Calculated properties

| Formula | Space group | Case | Functional | Mean transverse strain [%] |
|---|---|---|---|---|
| SmLa | R-3m | -0.75% uniaxial strain parallel to [1-100] | PBE | 0.193 |
| BaSrScNbO6 | P4/nmm | -2.4% uniaxial strain parallel to [110] | PBE | 0.561 |
| NbWTe4 | P-6m2 | +2% uniaxial strain along [1-100] | rev-vdW-DF2 | -0.497 |
| ordered In0.75Ga0.25Se | I-42m | +1.5% uniaxial strain parallel to [001] | r2SCAN | -0.412 |
| Cr2Tl | I4/mmm | +1.5% uniaxial strain parallel to [001] | PBEsol | -0.550 |
| 2H-SiC | P63mc | -0.75% uniaxial strain along [11-20] | PBEsol | 0.109 |
| Pt6Ge2Si | P-62m | +1% uniaxial strain parallel to [1-100] | LDA | -0.449 |
| HfNbAlC | P-3m1 | -1.5% uniaxial strain along [0001] | r2SCAN | 0.365 |